Computed values

BuOH adsorbed on α-cristobalite SiO2(101) with 2.4 OSiMe3 and 2.4 OH per nm² (coverage 0.61 per nm², intact) was studied in r²SCAN+rVV10 (remark: one of several forms of this termination), where its O-H(surf)···O hydrogen bond length (shortest, H···O) equals 1.68 Å and its largest change in C–O bond distance upon adsorption equals 0.010 Å.